DFT results

Be at an Pd site in a-Pd₈₀Si₂₀ (averaged over the different sites) was studied in r2SCAN (remark: not checked against measurements; a learned potential made the glass; some hops differ from the host atom's; only 2 sites gave a value; sites were chosen for an easy hop of the host's atom), where its impurity–vacancy binding energy with a neighboring V_Pd (positive values mean attraction) equals -0.13 eV.